a free-standing (010) film of 6 cation layers cut from polar orthorhombic (Pca21) Hf0.5Zr0.5O2, polar axis c, Hf and Zr in alternate planes, with 2 × (O replaced by 2 F) on each face per 27 Å² cell; HSE06 on r2SCAN+rVV10 geometries (remark: not checked against measurements; it may have no barrier to the lower form; only metastable; the k-mesh can miss a band edge); IP (average of both sides) 8.46 eV; EA (average of both surfaces) 2.87 eV; calculated energy band gap (counting any surface states) 5.6 eV